Computed values

DFT-PBE run on SrCo2As2 [#139], (101) face, 3.7 Å slab finished: nearest-neighbor distance averaged over all atoms = 2.455 Å, film thickness (nucleus to nucleus) = 2.650 Å, shortest interatomic distance d_min = 2.270 Å
DFT-PBEsol run on ThSb, film, in (001) orientation,, ~13 Å thick, outermost Sb replaced by As finished: nearest-neighbor distance averaged over all atoms = 3.017 Å, vertical distance between the top and bottom atoms = 9.469 Å, distance from a substituted site to the nearest host atom in the film = 2.995 Å
DFT (LDA) run on Mg3Sn [#194], (0001) face, 12.8 Å slab finished: nearest-neighbor distance averaged over all atoms = 3.060 Å, film thickness (nucleus to nucleus) = 10.23 Å, shortest interatomic distance d_min = 3.045 Å
DFT-PBEsol run on InAlPSb [#156], (11-20) face, 4.2 Å slab finished: nearest-neighbor distance averaged over all atoms = 2.433 Å, film thickness (nucleus to nucleus) = 2.912 Å, shortest interatomic distance d_min = 2.314 Å
DFT-PBE run on NiSi, film, in (100) orientation,, ~10 Å thick, outermost Si replaced by Ge finished: nearest-neighbor distance averaged over all atoms = 2.313 Å, vertical distance between the top and bottom atoms = 9.796 Å, distance from a substituted site to the nearest host atom in the film = 2.430 Å
DFT-PBE run on EuCo2Si2 [#139], (101) face, 10.9 Å slab finished: nearest-neighbor distance averaged over all atoms = 2.377 Å, film thickness (nucleus to nucleus) = 10.03 Å, shortest interatomic distance d_min = 2.151 Å
DFT-PBE run on Fe2Ni [#164], (0001) face, 9.8 Å slab finished: nearest-neighbor distance averaged over all atoms = 2.392 Å, film thickness (nucleus to nucleus) = 8.787 Å, shortest interatomic distance d_min = 2.319 Å
DFT-PBEsol run on cubic InP [#216], (110) face, 6.2 Å slab finished: nearest-neighbor distance averaged over all atoms = 2.529 Å, film thickness (nucleus to nucleus) = 4.612 Å, shortest interatomic distance d_min = 2.512 Å
DFT-PBEsol run on PtNiGe [#59], (100) face, 7.0 Å slab finished: nearest-neighbor distance averaged over all atoms = 2.359 Å, film thickness (nucleus to nucleus) = 6.129 Å, shortest interatomic distance d_min = 2.296 Å
DFT-PBEsol run on Pd3Ni [#15], (001) face, 8.8 Å slab finished: nearest-neighbor distance averaged over all atoms = 2.588 Å, film thickness (nucleus to nucleus) = 6.717 Å, shortest interatomic distance d_min = 2.528 Å
DFT-PBE run on Li4CdP2 [R-3m], (11-20) surface, 10.9 Å film finished: nearest-neighbor distance averaged over all atoms = 2.449 Å, film thickness (nucleus to nucleus) = 8.867 Å
DFT-PBEsol run on β-NaFeO2-type MgSiN2, (100) face, 10.6 Å slab finished: nearest-neighbor distance averaged over all atoms = 1.782 Å, film thickness (nucleus to nucleus) = 8.996 Å, shortest interatomic distance d_min = 1.646 Å
PBE+D3(BJ) run on 6R-TaS2, isolated sheet, 4 layers thick finished: nearest-neighbor distance averaged over all atoms = 2.466 Å, vertical distance between the top and bottom atoms = 20.63 Å, mean spacing of neighbouring layers = 5.839 Å
PBE+D3(BJ) run on TaSSe [P63mc], sheet, 2 layers finished: nearest-neighbor distance averaged over all atoms = 2.512 Å, vertical distance between the top and bottom atoms = 9.453 Å, mean spacing of neighbouring layers = 6.205 Å
DFT-PBE run on Zr3WRu2Si3 [Amm2], (010) surface, 17.8 Å film finished: nearest-neighbor distance averaged over all atoms = 2.579 Å, film thickness (nucleus to nucleus) = 16.43 Å, shortest interatomic distance d_min = 2.406 Å
DFT-PBE run on In [Fm-3m], (001) surface, 21.6 Å film finished: nearest-neighbor distance averaged over all atoms = 3.358 Å, film thickness (nucleus to nucleus) = 19.07 Å, shortest interatomic distance d_min = 3.335 Å